DFT results

| Formula | Space group | Method | Theoretical bandgap energy [eV] |
|---|---|---|---|
| HfZr2S2Se4 | P3m1 | B3LYP | 1.4 |